DFT results

Q: What does PBEsol+U+SOC give for the (10-10) surface of PrCd2 (P6/mmm) (8.8 Å film) (remark: doubtful: it includes the strain energy of another functional's geometry)?
A: The surface energy per unit area is 1.6 J m⁻².

Task: estimate the PET-OMat-S (machine-learned potential) result for a (110)-oriented surface of tetragonal Co8Ta (I4/mmm) (d_slab = 10.6 Å).
Answer: surface energy per unit area 2.6 J m⁻²

Q: What does HSEsol+SOC give for a (110)-oriented surface of tetragonal TaNO (I41md) (d_slab = 9.7 Å) (remark: doubtful: it includes the strain energy of another functional's geometry)?
A: The surface energy per unit area is 2.0 J m⁻².

Q: What does r2SCAN meta-GGA give for a (11-20)-oriented surface of rhombohedral iridium trifluoride (IrF3) (R-3c) (d_slab = 9.9 Å)?
A: The surface energy per unit area is 1.4 J m⁻².

Task: estimate the Stillinger-Weber (force field) result for a (010)-oriented surface of monoclinic ZnHg2Cd2S5 (Cm) (d_slab = 8.1 Å).
Answer: surface energy per unit area 0.8 J m⁻²

Q: What does HSE06 hybrid DFT give for a (110)-oriented surface of tetragonal Al4NiIrRu4 (P4mm) (d_slab = 6.2 Å) (remark: doubtful: it includes the strain energy of another functional's geometry)?
A: The surface energy per unit area is 2.4 J m⁻².

Q: What does SevenNet-l3i5 (machine-learned potential) give for a (001)-oriented surface of monoclinic Cu3AuPd (C2/c) (d_slab = 8.7 Å)?
A: The surface energy per unit area is 1.1 J m⁻².

Q: What does WC give for a (100)-oriented surface of tetragonal PdBaP (I41md) (d_slab = 8.7 Å) (remark: doubtful: it includes the strain energy of another functional's geometry)?
A: The surface energy per unit area is 0.9 J m⁻².

Q: What does r2SCAN+D4 give for a (100)-oriented surface of orthorhombic Zn2CdS3 (Imm2) (d_slab = 3.9 Å)?
A: The surface energy per unit area is 0.5 J m⁻².

Q: What does HSE06 hybrid DFT give for a (110)-oriented surface of cubic GaAgMgCa (F-43m) (d_slab = 7.3 Å) (remark: doubtful: it includes the strain energy of another functional's geometry)?
A: The surface energy per unit area is 0.7 J m⁻².

Q: What does r2SCAN meta-GGA give for a (100)-oriented surface of tetragonal Ca5Sr4Ba4 (I4/m) (d_slab = 22.2 Å)?
A: The surface energy per unit area is 0.4 J m⁻².

Q: What does DFT (PBEsol) give for a (100)-oriented surface of orthorhombic TiWHf2O8 (Imm2) (d_slab = 10.0 Å)?
A: The surface energy per unit area is 1.1 J m⁻².

Q: What does r2SCAN meta-GGA give for a (010)-oriented surface of monoclinic SnSrS2 (Cm) (d_slab = 11.7 Å)?
A: The surface energy per unit area is 0.2 J m⁻².

Q: What does r2SCAN meta-GGA give for a (110)-oriented surface of tetragonal Ti3Hf2CN4 (I4mm) (d_slab = 8.7 Å)?
A: The surface energy per unit area is 1.5 J m⁻².

Q: What does MACE-MPA-0 (machine-learned potential) give for a (11-20)-oriented surface of rhombohedral CrCsSe2 (R-3m) (d_slab = 3.9 Å)?
A: The surface energy per unit area is 0.1 J m⁻².

Task: estimate the PET-OMat-S (machine-learned potential) result for a (010)-oriented surface of orthorhombic ZrHfGe2 (Pmc21) (d_slab = 5.3 Å).
Answer: surface energy per unit area 1.8 J m⁻²

Task: estimate the r2SCAN meta-GGA result for a (110)-oriented surface of orthorhombic CuSc2S (Cmcm) (d_slab = 10.5 Å).
Answer: surface energy per unit area 1.5 J m⁻²

Q: What does MACE-MPA-0 (machine-learned potential) give for a (110)-oriented surface of tetragonal AlPtY2 (P4/mmm) (d_slab = 5.0 Å)?
A: The surface energy per unit area is 0.9 J m⁻².

Q: What does HSE06 hybrid DFT give for the (100) surface of NiS2 (Pnnm) (4.5 Å film) (remark: doubtful: it includes the strain energy of another functional's geometry)?
A: The surface energy per unit area is 0.5 J m⁻².

Q: What does HSE12s+SOC give for the (10-10) surface of ReO3 (P6/mmm) (9.3 Å film) (remark: doubtful: it includes the strain energy of another functional's geometry)?
A: The surface energy per unit area is 1.3 J m⁻².

Q: What does MS-B86bl give for the (11-20) surface of Y2C (P-3m1) (8.9 Å film) (remark: doubtful: it includes the strain energy of another functional's geometry)?
A: The surface energy per unit area is 1.2 J m⁻².

Task: estimate the DFT-LDA result for a (110)-oriented surface of cubic PdMoTi2 (Fm-3m) (d_slab = 11.0 Å) (remark: doubtful: it includes the strain energy of another functional's geometry).
Answer: surface energy per unit area 2.5 J m⁻²

Q: What does DFT (PBEsol) give for a (010)-oriented surface of rhombohedral GaIn4Te3Se2 (R3m) (d_slab = 4.2 Å)?
A: The surface energy per unit area is 0.2 J m⁻².

Task: estimate the MS-PBEl result for a (110)-oriented surface of tetragonal AlRu4Ta3 (P4/mmm) (d_slab = 10.8 Å) (remark: doubtful: it includes the strain energy of another functional's geometry).
Answer: surface energy per unit area 2.5 J m⁻²